Relaxed structures from a DFT study of the reaction N-H* + AlMe3 → N-AlMe2* + CH4 (first ligand exchange) on TiN(111), with a full layer of NH in the places of the next N

They can include metastable forms and reference structures, such as a clean host or a free molecule. Learned potentials proposed many of the starting structures, and made any amorphous part.

A slab (AlC3H21N48O12Ti48), relaxed in r2SCAN+rVV10 with the first 48 atoms held:
133
Lattice="10.3475 0 0 -5.1737 8.9612 0 0 0 27.5" pbc="T T F"
O 1.725 0 6
O 6.898 0 6
O -0.862 1.494 6
O 4.311 1.494 6
O 1.725 2.987 6
O 6.898 2.987 6
O -0.862 4.481 6
O 4.311 4.481 6
O -3.449 5.974 6
O 1.725 5.974 6
O -0.862 7.468 6
O 4.312 7.468 6
Ti 3.449 0 6.95
Ti 8.623 0 6.95
Ti 0.862 1.494 6.95
Ti 6.036 1.494 6.95
Ti -1.725 2.987 6.95
Ti 3.449 2.987 6.95
Ti 0.862 4.481 6.95
Ti 6.036 4.481 6.95
Ti -1.725 5.974 6.95
Ti 3.449 5.974 6.95
Ti -4.311 7.468 6.95
Ti 0.862 7.468 6.95
N 0 0 8.169
N 5.174 0 8.169
N 2.587 1.494 8.169
N 7.761 1.494 8.169
N 0 2.987 8.169
N 5.174 2.987 8.169
N -2.587 4.481 8.169
N 2.587 4.481 8.169
N 0 5.974 8.169
N 5.174 5.974 8.169
N -2.587 7.468 8.169
N 2.587 7.468 8.169
Ti 1.725 0 9.389
Ti 6.898 0 9.389
Ti -0.862 1.494 9.389
Ti 4.311 1.494 9.389
Ti 1.725 2.987 9.389
Ti 6.898 2.987 9.389
Ti -0.862 4.481 9.389
Ti 4.311 4.481 9.389
Ti -3.449 5.974 9.389
Ti 1.725 5.974 9.389
Ti -0.862 7.468 9.389
Ti 4.312 7.468 9.389
N 3.453 -0.001 10.614
N 8.622 0 10.611
N 0.862 1.49 10.612
N 6.033 1.497 10.613
N -1.725 2.987 10.61
N 3.448 2.986 10.609
N 0.86 4.479 10.609
N 6.035 4.482 10.608
N -1.721 5.976 10.613
N 3.447 5.976 10.611
N -4.309 7.469 10.609
N 0.864 7.47 10.612
Ti 2.59 1.494 11.83
Ti 7.761 1.492 11.834
Ti -0.003 2.983 11.83
Ti 5.164 2.999 11.836
Ti -2.588 4.481 11.824
Ti 2.583 4.48 11.83
Ti 0.012 5.978 11.841
Ti 5.176 5.981 11.827
Ti -2.59 7.47 11.831
Ti 2.586 7.471 11.836
Ti 0.006 8.959 11.84
Ti 5.174 8.954 11.838
N 9.484 1.492 13.05
N 6.896 2.991 13.045
N -0.863 4.48 13.045
N 4.306 4.481 13.046
N -3.451 5.977 13.049
N 4.31 1.494 13.052
N 1.725 2.984 13.051
N 1.722 5.978 13.052
N -0.843 7.468 13.06
N 4.307 7.471 13.054
N -3.448 8.959 13.054
N 1.727 8.953 13.063
Ti 3.448 5.932 14.219
Ti 8.618 0.027 14.284
Ti 0.856 1.486 14.285
Ti 6.034 1.501 14.277
Ti -1.728 2.996 14.29
Ti 3.444 2.98 14.302
Ti 0.866 4.473 14.283
Ti 6.031 4.488 14.283
Ti -1.72 5.977 14.284
Ti 0.884 7.463 14.333
Ti 6.03 7.467 14.294
Ti -1.721 8.958 14.289
N 7.76 1.52 15.322
N -0.003 2.986 15.349
N -2.591 4.487 15.349
N -0.006 5.96 15.324
N 5.176 0.002 15.355
N 2.587 1.487 15.357
N 5.172 2.99 15.353
N 2.584 4.478 15.35
N 5.159 5.98 15.351
N -2.586 7.465 15.352
N 5.17 8.958 15.359
N 2.581 7.527 15.553
H 3.434 7.095 15.954
H 7.725 1.437 16.333
H 0.032 5.987 16.338
H 5.149 0.034 16.371
H 2.573 1.485 16.371
H -0.005 2.993 16.364
H 5.196 2.99 16.368
H -2.585 4.484 16.364
H 2.59 4.536 16.365
H 5.196 5.929 16.365
H -2.583 7.453 16.367
H 5.148 8.956 16.375
Al 2.178 7.721 17.546
H 6.385 1.255 17.904
H -0.4 7.093 17.97
H 4.784 7.331 18.01
H 0.604 5.643 18.135
H 3.921 5.793 18.097
C 7.215 0.627 18.248
H 8.129 1.233 18.192
C 0.595 6.734 18.26
C 3.83 6.87 18.296
H 7.042 0.476 19.321
H 0.658 6.894 19.344
H 3.774 6.961 19.387

A slab (AlC3H21N48O12Ti48), relaxed in r2SCAN+rVV10 with the first 48 atoms held:
133
Lattice="10.3475 0 0 -5.1737 8.9612 0 0 0 27.5" pbc="T T F"
O 1.725 0 6
O 6.898 0 6
O -0.862 1.494 6
O 4.311 1.494 6
O 1.725 2.987 6
O 6.898 2.987 6
O -0.862 4.481 6
O 4.311 4.481 6
O -3.449 5.974 6
O 1.725 5.974 6
O -0.862 7.468 6
O 4.312 7.468 6
Ti 3.449 0 6.95
Ti 8.623 0 6.95
Ti 0.862 1.494 6.95
Ti 6.036 1.494 6.95
Ti -1.725 2.987 6.95
Ti 3.449 2.987 6.95
Ti 0.862 4.481 6.95
Ti 6.036 4.481 6.95
Ti -1.725 5.974 6.95
Ti 3.449 5.974 6.95
Ti -4.311 7.468 6.95
Ti 0.862 7.468 6.95
N 0 0 8.169
N 5.174 0 8.169
N 2.587 1.494 8.169
N 7.761 1.494 8.169
N 0 2.987 8.169
N 5.174 2.987 8.169
N -2.587 4.481 8.169
N 2.587 4.481 8.169
N 0 5.974 8.169
N 5.174 5.974 8.169
N -2.587 7.468 8.169
N 2.587 7.468 8.169
Ti 1.725 0 9.389
Ti 6.898 0 9.389
Ti -0.862 1.494 9.389
Ti 4.311 1.494 9.389
Ti 1.725 2.987 9.389
Ti 6.898 2.987 9.389
Ti -0.862 4.481 9.389
Ti 4.311 4.481 9.389
Ti -3.449 5.974 9.389
Ti 1.725 5.974 9.389
Ti -0.862 7.468 9.389
Ti 4.312 7.468 9.389
N 3.45 0.001 10.609
N 8.62 0 10.612
N 0.859 1.491 10.613
N 6.035 1.498 10.612
N 3.449 2.989 10.609
N 8.622 2.984 10.613
N 0.86 4.479 10.608
N 6.038 4.483 10.609
N -1.721 5.974 10.612
N 3.449 5.976 10.61
N -4.308 7.469 10.608
N 0.863 7.468 10.612
Ti 5.176 -0.001 11.833
Ti 2.588 1.495 11.824
Ti 7.762 1.488 11.84
Ti 0 2.992 11.831
Ti 5.169 3.002 11.837
Ti 2.58 4.483 11.826
Ti 7.761 4.478 11.831
Ti 0.008 5.969 11.839
Ti 5.178 5.98 11.829
Ti -2.583 7.47 11.83
Ti 2.585 7.47 11.836
Ti 5.166 8.954 11.841
N 1.725 0.001 13.045
N 4.309 1.498 13.044
N 1.723 2.989 13.048
N 4.314 4.485 13.044
N -0.861 7.467 13.049
N 9.475 1.477 13.061
N 6.9 2.988 13.052
N -0.862 4.478 13.055
N -3.447 5.973 13.05
N 1.723 5.98 13.054
N 4.311 7.473 13.051
N 1.732 8.954 13.062
Ti 3.486 5.953 14.216
Ti 3.446 0.009 14.287
Ti 0.858 1.492 14.282
Ti 6.033 1.5 14.277
Ti -1.722 2.985 14.291
Ti 3.447 2.994 14.283
Ti 0.868 4.486 14.293
Ti 6.046 4.484 14.3
Ti -1.714 5.977 14.285
Ti -4.306 7.462 14.286
Ti 0.844 7.484 14.287
Ti 3.445 8.941 14.332
N 5.153 0.015 15.317
N 2.584 1.501 15.347
N 2.59 4.495 15.35
N 5.177 5.976 15.349
N -2.582 7.471 15.349
N -5.157 8.959 15.329
N 7.755 1.493 15.355
N 0.003 2.986 15.353
N 5.172 2.99 15.351
N -2.581 4.48 15.357
N 0.006 5.976 15.36
N 2.538 7.504 15.553
H 2.524 6.552 15.962
H 5.143 8.946 16.343
H 0.063 8.955 16.329
H 2.578 1.495 16.363
H 7.747 1.524 16.371
H 0.021 2.98 16.369
H 5.162 2.971 16.367
H 2.622 4.438 16.364
H -2.576 4.489 16.371
H 0.017 5.989 16.376
H 5.119 5.995 16.363
H -2.584 7.481 16.365
Al 2.556 7.953 17.548
H 9.44 1.047 17.867
H 5.917 0.934 17.987
H 3.515 5.509 18.037
H 1.749 5.469 18.067
H -0.032 8.311 18.137
C 9.289 0.029 18.245
H 5.086 8.479 18.206
C 2.623 6.094 18.296
C 0.917 8.848 18.262
H 9.074 0.143 19.316
H 1.097 8.859 19.345
H 2.64 6.186 19.389

A slab (AlC3H21N48O12Ti48), relaxed in r2SCAN+rVV10 with the first 48 atoms held:
133
Lattice="10.3475 0 0 -5.1737 8.9612 0 0 0 27.5" pbc="T T F"
O 1.725 0 6
O 6.898 0 6
O -0.862 1.494 6
O 4.312 1.494 6
O 1.725 2.987 6
O 6.898 2.987 6
O -0.862 4.481 6
O 4.312 4.481 6
O -3.449 5.974 6
O 1.725 5.974 6
O -0.862 7.468 6
O 4.312 7.468 6
Ti 3.449 0 6.95
Ti 8.623 0 6.95
Ti 0.862 1.494 6.95
Ti 6.036 1.494 6.95
Ti -1.725 2.987 6.95
Ti 3.449 2.987 6.95
Ti 0.862 4.481 6.95
Ti 6.036 4.481 6.95
Ti -1.725 5.974 6.95
Ti 3.449 5.974 6.95
Ti -4.312 7.468 6.95
Ti 0.862 7.468 6.95
N 0 0 8.17
N 5.174 0 8.17
N 2.587 1.494 8.17
N 7.761 1.494 8.17
N 0 2.987 8.17
N 5.174 2.987 8.17
N -2.587 4.481 8.17
N 2.587 4.481 8.17
N 0 5.974 8.17
N 5.174 5.974 8.17
N -2.587 7.468 8.17
N 2.587 7.468 8.17
Ti 1.725 0 9.389
Ti 6.898 0 9.389
Ti -0.862 1.494 9.389
Ti 4.312 1.494 9.389
Ti 1.725 2.987 9.389
Ti 6.898 2.987 9.389
Ti -0.862 4.481 9.389
Ti 4.312 4.481 9.389
Ti -3.449 5.974 9.389
Ti 1.725 5.974 9.389
Ti -0.862 7.468 9.389
Ti 4.312 7.468 9.389
N 3.451 0 10.609
N 8.623 0 10.611
N 0.863 1.493 10.61
N 6.036 1.497 10.61
N 3.449 2.991 10.613
N 8.621 2.985 10.612
N 0.862 4.478 10.61
N 6.034 4.483 10.614
N -1.724 5.972 10.609
N 3.45 5.977 10.612
N -4.307 7.468 10.613
N 0.865 7.467 10.611
Ti 5.179 0.006 11.827
Ti 10.345 0 11.834
Ti 2.588 1.493 11.825
Ti 7.754 1.49 11.839
Ti -0.001 2.982 11.831
Ti 5.177 2.986 11.832
Ti -2.588 4.483 11.831
Ti 2.585 4.493 11.841
Ti 0.001 5.971 11.83
Ti 5.169 5.978 11.841
Ti -2.572 7.465 11.837
Ti 2.591 7.469 11.836
N 1.729 0 13.045
N 4.315 1.494 13.048
N 1.725 2.986 13.045
N -0.86 7.463 13.046
N -0.863 1.493 13.05
N 6.896 2.987 13.054
N -0.865 4.48 13.051
N 4.302 4.498 13.061
N -3.448 5.973 13.052
N 1.73 5.973 13.051
N 4.303 7.465 13.062
N 1.73 8.959 13.054
Ti 0.826 7.446 14.218
Ti 8.649 0.01 14.284
Ti 0.872 1.495 14.29
Ti 6.039 1.488 14.294
Ti 3.45 2.992 14.283
Ti 8.62 2.978 14.286
Ti 0.855 4.48 14.283
Ti 6.032 4.482 14.289
Ti -1.728 5.966 14.302
Ti 3.434 5.991 14.334
Ti -4.304 7.47 14.278
Ti -1.716 8.96 14.282
N 0.024 0.013 15.321
N 2.595 1.493 15.348
N 2.578 4.469 15.325
N 0 5.971 15.35
N 0.012 8.951 15.35
N 7.76 1.489 15.36
N 0.002 2.984 15.35
N 5.171 2.986 15.353
N 7.756 4.477 15.357
N 5.174 5.978 15.356
N -2.584 7.468 15.353
N 2.639 7.493 15.552
H 1.839 8.014 15.954
H 2.582 4.515 16.339
H 5.142 8.902 16.333
H 2.589 1.496 16.363
H 7.771 1.47 16.376
H 0.012 2.984 16.365
H 5.163 2.974 16.368
H 7.759 4.461 16.372
H 0.045 6.006 16.364
H 5.213 5.966 16.372
H -2.596 7.488 16.368
H -0.053 8.955 16.364
Al 3.004 7.24 17.547
H 3.799 4.705 17.944
H 5.634 7.693 17.929
H 6.509 0.311 18.026
H 2.044 4.819 18.15
H 0.446 7.747 18.074
H 9.895 0.227 18.178
C 2.986 5.372 18.255
C 4.667 8.094 18.254
C 1.417 8.211 18.294
H 3.116 5.504 19.338
H 4.614 7.889 19.332
H 1.51 8.189 19.387

A slab (AlC2H17N48O12Ti48), relaxed in r2SCAN+rVV10 with the first 48 atoms held:
128
Lattice="10.3475 0 0 -5.1737 8.9612 0 0 0 27.5" pbc="T T F"
O 1.725 0 6
O 6.898 0 6
O -0.862 1.494 6
O 4.311 1.494 6
O 1.725 2.987 6
O 6.898 2.987 6
O -0.862 4.481 6
O 4.311 4.481 6
O -3.449 5.974 6
O 1.725 5.974 6
O -0.862 7.468 6
O 4.312 7.468 6
Ti 3.449 0 6.95
Ti 8.623 0 6.95
Ti 0.862 1.494 6.95
Ti 6.036 1.494 6.95
Ti -1.725 2.987 6.95
Ti 3.449 2.987 6.95
Ti 0.862 4.481 6.95
Ti 6.036 4.481 6.95
Ti -1.725 5.974 6.95
Ti 3.449 5.974 6.95
Ti -4.311 7.468 6.95
Ti 0.862 7.468 6.95
N 0 0 8.169
N 5.174 0 8.169
N 2.587 1.494 8.169
N 7.761 1.494 8.169
N 0 2.987 8.169
N 5.174 2.987 8.169
N -2.587 4.481 8.169
N 2.587 4.481 8.169
N 0 5.974 8.169
N 5.174 5.974 8.169
N -2.587 7.468 8.169
N 2.587 7.468 8.169
Ti 1.725 0 9.389
Ti 6.898 0 9.389
Ti -0.862 1.494 9.389
Ti 4.311 1.494 9.389
Ti 1.725 2.987 9.389
Ti 6.898 2.987 9.389
Ti -0.862 4.481 9.389
Ti 4.311 4.481 9.389
Ti -3.449 5.974 9.389
Ti 1.725 5.974 9.389
Ti -0.862 7.468 9.389
Ti 4.312 7.468 9.389
N 3.45 0 10.61
N 8.62 0 10.61
N 0.866 1.497 10.604
N 6.037 1.492 10.609
N -1.724 2.987 10.61
N 3.454 2.992 10.614
N 0.865 4.481 10.615
N 6.034 4.484 10.614
N -1.725 5.97 10.609
N 3.448 5.975 10.613
N 0.859 7.462 10.613
N 6.032 7.467 10.609
Ti 0.007 0.011 11.822
Ti 5.18 0.005 11.835
Ti 2.588 1.501 11.825
Ti 7.754 1.501 11.83
Ti 0.001 2.981 11.834
Ti 5.186 2.978 11.831
Ti 2.596 4.487 11.841
Ti 7.759 4.477 11.841
Ti -0.012 5.965 11.84
Ti 5.165 5.974 11.844
Ti -2.589 7.459 11.815
Ti 2.583 7.466 11.84
N 6.895 0.009 13.048
N 4.313 1.504 13.045
N 9.484 1.491 13.04
N -0.855 7.461 13.044
N 4.308 7.462 13.048
N -3.447 8.96 13.032
N 1.726 2.99 13.051
N 6.893 2.981 13.062
N -0.868 4.468 13.058
N 4.306 4.495 13.064
N -3.445 5.969 13.051
N 1.732 5.977 13.067
Ti -1.708 2.995 14.246
Ti -1.729 8.955 14.249
Ti 3.477 8.951 14.231
Ti 0.871 1.5 14.281
Ti 6.028 1.491 14.296
Ti 3.453 2.992 14.288
Ti 0.857 4.481 14.286
Ti 6.032 4.476 14.289
Ti -1.729 5.966 14.298
Ti -4.305 7.47 14.27
Ti 0.882 7.468 14.305
Ti 3.415 6.039 14.398
N 0.029 0.001 15.306
N 5.145 -0.001 15.314
N 2.59 1.49 15.342
N -2.586 7.468 15.345
N -0.007 2.974 15.357
N 5.172 2.985 15.364
N 2.582 4.479 15.366
N 7.76 4.458 15.362
N -0.01 5.974 15.355
N 5.182 5.982 15.362
N 2.59 7.512 15.387
N 7.7 1.35 15.555
H 7.982 2.059 16.237
H 0.007 0 16.318
H 5.065 0.027 16.324
H 2.591 1.455 16.357
H 0.023 2.982 16.372
H 5.182 2.969 16.379
H -2.577 4.506 16.376
H 2.569 4.469 16.381
H 0.04 6.01 16.368
H 5.213 6.009 16.376
H -2.587 7.503 16.359
Al 2.458 8.742 16.837
H 0.089 7.839 17.811
H 9.804 0.919 17.919
C 9.164 0.047 18.105
C 0.937 8.463 18.108
H 4.661 8.141 18.175
H 5.696 0.452 18.472
H 1.373 7.986 18.993
H 8.759 0.184 19.113

A slab (AlC2H17N48O12Ti48), relaxed in r2SCAN+rVV10 with the first 48 atoms held:
128
Lattice="10.3475 0 0 -5.1737 8.9612 0 0 0 27.5" pbc="T T F"
O 1.725 0 6
O 6.898 0 6
O -0.862 1.494 6
O 4.311 1.494 6
O 1.725 2.987 6
O 6.898 2.987 6
O -0.862 4.481 6
O 4.311 4.481 6
O -3.449 5.974 6
O 1.725 5.974 6
O -0.862 7.468 6
O 4.312 7.468 6
Ti 3.449 0 6.95
Ti 8.623 0 6.95
Ti 0.862 1.494 6.95
Ti 6.036 1.494 6.95
Ti -1.725 2.987 6.95
Ti 3.449 2.987 6.95
Ti 0.862 4.481 6.95
Ti 6.036 4.481 6.95
Ti -1.725 5.974 6.95
Ti 3.449 5.974 6.95
Ti -4.311 7.468 6.95
Ti 0.862 7.468 6.95
N 0 0 8.169
N 5.174 0 8.169
N 2.587 1.494 8.169
N 7.761 1.494 8.169
N 0 2.987 8.169
N 5.174 2.987 8.169
N -2.587 4.481 8.169
N 2.587 4.481 8.169
N 0 5.974 8.169
N 5.174 5.974 8.169
N -2.587 7.468 8.169
N 2.587 7.468 8.169
Ti 1.725 0 9.389
Ti 6.898 0 9.389
Ti -0.862 1.494 9.389
Ti 4.311 1.494 9.389
Ti 1.725 2.987 9.389
Ti 6.898 2.987 9.389
Ti -0.862 4.481 9.389
Ti 4.311 4.481 9.389
Ti -3.449 5.974 9.389
Ti 1.725 5.974 9.389
Ti -0.862 7.468 9.389
Ti 4.312 7.468 9.389
N 3.451 0 10.61
N 8.62 0 10.61
N 0.866 1.497 10.604
N 6.037 1.492 10.608
N -1.724 2.987 10.609
N 3.454 2.992 10.614
N 0.866 4.481 10.614
N 6.034 4.484 10.614
N -1.726 5.97 10.61
N 3.448 5.975 10.613
N 0.859 7.462 10.613
N 6.032 7.467 10.61
Ti 0.006 0.012 11.822
Ti 5.18 0.005 11.834
Ti 2.588 1.501 11.825
Ti 7.754 1.501 11.829
Ti 0.001 2.981 11.835
Ti 5.187 2.978 11.831
Ti 2.596 4.487 11.842
Ti 7.759 4.477 11.841
Ti -0.012 5.965 11.839
Ti 5.165 5.974 11.844
Ti -2.589 7.459 11.815
Ti 2.583 7.467 11.839
N 1.727 0 13.033
N 6.895 0.009 13.048
N 4.314 1.503 13.045
N 9.484 1.491 13.041
N -0.855 7.461 13.044
N 4.308 7.463 13.049
N 1.726 2.99 13.051
N 6.893 2.981 13.062
N -0.868 4.467 13.059
N 4.306 4.495 13.064
N -3.446 5.969 13.051
N 1.732 5.977 13.066
Ti -1.709 2.996 14.247
Ti -1.728 8.955 14.25
Ti 3.477 8.952 14.232
Ti 0.872 1.5 14.281
Ti 6.028 1.491 14.297
Ti 3.453 2.993 14.287
Ti 0.857 4.481 14.286
Ti 6.032 4.477 14.289
Ti -1.729 5.967 14.298
Ti -4.305 7.471 14.27
Ti 0.881 7.467 14.302
Ti 3.414 6.039 14.398
N 0.028 0.001 15.306
N 5.145 -0.001 15.314
N 2.59 1.49 15.343
N -2.586 7.467 15.345
N -0.007 2.974 15.357
N 5.172 2.986 15.364
N 2.582 4.479 15.366
N 7.76 4.458 15.363
N -0.01 5.974 15.355
N 5.182 5.982 15.362
N 2.59 7.511 15.387
N 7.699 1.349 15.555
H 7.976 2.059 16.238
H 0.009 0.005 16.319
H 5.084 0.016 16.326
H 2.599 1.455 16.357
H 0.024 2.981 16.372
H 5.182 2.973 16.378
H -2.579 4.513 16.376
H 2.564 4.467 16.381
H 0.038 6.011 16.368
H 5.209 6.012 16.376
H -2.592 7.506 16.359
Al 2.46 8.74 16.838
H 0.062 7.882 17.83
H 9.784 0.942 17.921
C 9.164 0.055 18.106
C 0.948 8.457 18.119
H 4.679 8.164 18.17
H 5.763 0.444 18.541
H 1.395 7.922 18.965
H 8.759 0.178 19.116

A slab (AlC2H17N48O12Ti48), relaxed in r2SCAN+rVV10 with the first 48 atoms held:
128
Lattice="10.3475 0 0 -5.1737 8.9612 0 0 0 27.5" pbc="T T F"
O 1.725 0 6
O 6.898 0 6
O -0.862 1.494 6
O 4.311 1.494 6
O 1.725 2.987 6
O 6.898 2.987 6
O -0.862 4.481 6
O 4.311 4.481 6
O -3.449 5.974 6
O 1.725 5.974 6
O -0.862 7.468 6
O 4.312 7.468 6
Ti 3.449 0 6.95
Ti 8.623 0 6.95
Ti 0.862 1.494 6.95
Ti 6.036 1.494 6.95
Ti -1.725 2.987 6.95
Ti 3.449 2.987 6.95
Ti 0.862 4.481 6.95
Ti 6.036 4.481 6.95
Ti -1.725 5.974 6.95
Ti 3.449 5.974 6.95
Ti -4.311 7.468 6.95
Ti 0.862 7.468 6.95
N 0 0 8.169
N 5.174 0 8.169
N 2.587 1.494 8.169
N 7.761 1.494 8.169
N 0 2.987 8.169
N 5.174 2.987 8.169
N -2.587 4.481 8.169
N 2.587 4.481 8.169
N 0 5.974 8.169
N 5.174 5.974 8.169
N -2.587 7.468 8.169
N 2.587 7.468 8.169
Ti 1.725 0 9.389
Ti 6.898 0 9.389
Ti -0.862 1.494 9.389
Ti 4.311 1.494 9.389
Ti 1.725 2.987 9.389
Ti 6.898 2.987 9.389
Ti -0.862 4.481 9.389
Ti 4.311 4.481 9.389
Ti -3.449 5.974 9.389
Ti 1.725 5.974 9.389
Ti -0.862 7.468 9.389
Ti 4.312 7.468 9.389
N 3.451 0 10.609
N 8.62 0 10.61
N 0.866 1.497 10.603
N 6.038 1.492 10.609
N -1.724 2.987 10.609
N 3.454 2.992 10.614
N 0.866 4.481 10.615
N 6.034 4.484 10.614
N -1.726 5.97 10.609
N 3.448 5.976 10.613
N 0.86 7.462 10.613
N 6.032 7.466 10.609
Ti 0.007 0.011 11.822
Ti 5.18 0.005 11.835
Ti 2.588 1.501 11.824
Ti 7.754 1.502 11.83
Ti 0 2.981 11.834
Ti 5.186 2.978 11.832
Ti 2.596 4.486 11.842
Ti 7.759 4.476 11.841
Ti -0.013 5.965 11.839
Ti 5.165 5.975 11.844
Ti -2.59 7.459 11.813
Ti 2.583 7.467 11.84
N 6.895 0.009 13.049
N 4.314 1.504 13.045
N 9.484 1.491 13.04
N -0.855 7.461 13.043
N 4.308 7.463 13.049
N -3.447 8.96 13.031
N 1.727 2.99 13.05
N 6.894 2.98 13.063
N -0.868 4.467 13.059
N 4.305 4.495 13.065
N -3.446 5.969 13.05
N 1.731 5.977 13.067
Ti -1.707 2.995 14.25
Ti -1.729 8.955 14.246
Ti 3.478 8.952 14.233
Ti 0.873 1.501 14.278
Ti 6.029 1.489 14.298
Ti 3.454 2.992 14.288
Ti 0.858 4.481 14.285
Ti 6.032 4.476 14.287
Ti -1.73 5.967 14.296
Ti -4.306 7.47 14.27
Ti 0.881 7.467 14.307
Ti 3.415 6.038 14.398
N 0.03 0.003 15.303
N 2.591 1.489 15.342
N -2.587 7.467 15.344
N -0.029 8.957 15.311
N -0.005 2.975 15.357
N 5.173 2.983 15.365
N 2.583 4.479 15.366
N 7.76 4.459 15.362
N -0.011 5.974 15.355
N 5.182 5.982 15.362
N 2.587 7.512 15.388
N 7.707 1.35 15.56
H 7.966 2.069 16.24
H 0.016 0.005 16.315
H 5.054 0.028 16.319
H 2.592 1.455 16.357
H 0.027 2.977 16.372
H 5.182 2.974 16.38
H -2.588 4.523 16.375
H 2.565 4.47 16.381
H 0.031 6.003 16.369
H 5.209 6.01 16.377
H -2.589 7.507 16.358
Al 2.47 8.742 16.842
H 0.146 7.847 17.85
H 9.823 0.833 17.981
H 4.72 8.04 18.051
C 0.918 8.584 18.098
C 4.031 8.894 18.096
H 5.572 0.578 18.262
H 1.312 8.296 19.078
H 3.661 8.918 19.126

A slab (AlC2H17N48O12Ti48), relaxed in r2SCAN+rVV10 with the first 48 atoms held:
128
Lattice="10.3475 0 0 -5.1737 8.9612 0 0 0 27.5" pbc="T T F"
O 1.725 0 6
O 6.898 0 6
O -0.862 1.494 6
O 4.312 1.494 6
O 1.725 2.987 6
O 6.898 2.987 6
O -0.862 4.481 6
O 4.312 4.481 6
O -3.449 5.974 6
O 1.725 5.974 6
O -0.862 7.468 6
O 4.312 7.468 6
Ti 3.449 0 6.95
Ti 8.623 0 6.95
Ti 0.862 1.494 6.95
Ti 6.036 1.494 6.95
Ti -1.725 2.987 6.95
Ti 3.449 2.987 6.95
Ti 0.862 4.481 6.95
Ti 6.036 4.481 6.95
Ti -1.725 5.974 6.95
Ti 3.449 5.974 6.95
Ti -4.312 7.468 6.95
Ti 0.862 7.468 6.95
N 0 0 8.17
N 5.174 0 8.17
N 2.587 1.494 8.17
N 7.761 1.494 8.17
N 0 2.987 8.17
N 5.174 2.987 8.17
N -2.587 4.481 8.17
N 2.587 4.481 8.17
N 0 5.974 8.17
N 5.174 5.974 8.17
N -2.587 7.468 8.17
N 2.587 7.468 8.17
Ti 1.725 0 9.389
Ti 6.898 0 9.389
Ti -0.862 1.494 9.389
Ti 4.312 1.494 9.389
Ti 1.725 2.987 9.389
Ti 6.898 2.987 9.389
Ti -0.862 4.481 9.389
Ti 4.312 4.481 9.389
Ti -3.449 5.974 9.389
Ti 1.725 5.974 9.389
Ti -0.862 7.468 9.389
Ti 4.312 7.468 9.389
N 3.453 0.003 10.609
N 8.617 -0.001 10.614
N 0.858 1.493 10.603
N 6.035 1.495 10.614
N 3.451 2.99 10.61
N 8.621 2.986 10.615
N 0.863 4.481 10.611
N 6.043 4.48 10.613
N -1.72 5.973 10.609
N 3.45 5.973 10.609
N -4.311 7.466 10.61
N 0.861 7.471 10.614
Ti 5.18 0.007 11.845
Ti 10.341 0.004 11.824
Ti 2.573 1.495 11.821
Ti 7.752 1.489 11.842
Ti 0.006 2.982 11.834
Ti 5.178 2.991 11.84
Ti -2.573 4.488 11.84
Ti 2.585 4.49 11.831
Ti 0.005 5.975 11.842
Ti 5.168 5.972 11.835
Ti -2.577 7.466 11.814
Ti 2.589 7.454 11.832
N 4.317 1.494 13.049
N 1.728 2.987 13.04
N 4.306 4.488 13.05
N 6.901 5.965 13.044
N 4.302 7.47 13.045
N -3.449 8.959 13.032
N 6.888 0.013 13.066
N 9.481 1.493 13.051
N 6.891 2.982 13.067
N -0.848 4.479 13.057
N 1.733 5.975 13.062
N -0.86 7.462 13.052
Ti 3.445 2.959 14.233
Ti 0.848 4.47 14.246
Ti -4.303 7.47 14.248
Ti 8.619 0.001 14.287
Ti 0.854 1.49 14.278
Ti -1.721 2.992 14.285
Ti 6.028 4.464 14.306
Ti -1.715 5.975 14.298
Ti 3.457 5.98 14.299
Ti 0.87 7.468 14.29
Ti -1.728 8.957 14.271
Ti 6 1.555 14.4
N 2.571 1.469 15.305
N 5.191 5.998 15.314
N -2.587 7.467 15.345
N -5.171 8.958 15.341
N 7.765 1.497 15.367
N 0.014 2.986 15.357
N 5.134 3.008 15.389
N -2.581 4.489 15.355
N 0.02 5.963 15.364
N 2.591 7.468 15.365
N -0.011 8.957 15.363
N 2.74 4.46 15.555
H 1.987 4.582 16.237
H 2.574 1.486 16.317
H 5.211 6.085 16.323
H 7.788 1.505 16.382
H -0.007 2.965 16.371
H 7.717 4.463 16.368
H -0.033 5.969 16.378
H -2.616 7.487 16.36
H 2.594 7.452 16.38
H -5.145 8.939 16.356
H -0.049 8.946 16.378
Al 4.131 3.732 16.841
H 6.114 5.273 17.821
H 2.068 2.433 17.938
H 3.54 1.489 18.124
C 3.15 2.515 18.101
C 5.107 4.946 18.099
H 4.537 5.853 18.343
H 5.209 4.407 19.047
H 3.27 2.895 19.121
